First-principles data

| Compound | Space group | Functional | Cell volume per atom [Å3/atom] |
|---|---|---|---|
| BaIn$_3$Sn$_2$ | C2/m, no. 12 | r2SCAN+rVV10 | 30.4 |
| Li$_3$NiFe$_4$O$_8$ | P-4m2, no. 115 | r2SCAN+U | 9.1 |
| Au$_2$S$_3$ | Fdd2, no. 43 | r2SCAN+rVV10 | 25.5 |
| Sc3Se2S2 | C2/m | r2SCAN+rVV10 | 21.4 |
| BaZn2Sb2 | Pnma | GGA-PBEsol | 26.8 |
| Ta2O2(Se2O5)(SeO3)2 | Pc | r²SCAN | 14.3 |
| CaCo2Si2 | I4/mmm | r²SCAN | 14.8 |
| Th2Pt3Al5 | Cmc21 | r²SCAN | 19.1 |